DFT results

We ran r2SCAN + spin-orbit coupling + Boltzmann transport with a constant relaxation time on the strontium gallium hydride SrGa₂H₂ (P3̄m1) (crystal structure from r2SCAN) (remark: the same calculation in r2SCAN missed its lab check on Hall coefficients for a constant mean free path; its Fermi surface is small, so slight doping could change this greatly; the mean Hall coefficient's sign depends on the scattering that is assumed) and found that its ordinary R_H (B ∥ a, B → 0, 295 K) is -61.0 ×10⁻¹⁰ m³/C, its low-field ordinary R_H (295 K, H ∥ c) is 332 ×10⁻¹⁰ m³/C and its orientation-averaged normal Hall coefficient at 295 K (low field, negative for n-type conduction) is 70.0 ×10⁻¹⁰ m³/C.
We ran HSE on oxygen vacancy in amorphous In–Zn–O (In:Zn = 1:5) (sample #4, 150 atoms) (remark: a learned potential made the glass; not checked against measurements; the RPA puts such levels lower in energy; corrected for the glass's own relaxation) and found that its depth of the thermodynamic transition level ε(+2/0) below the CBM, using the most stable site for each charge is -0.51 eV.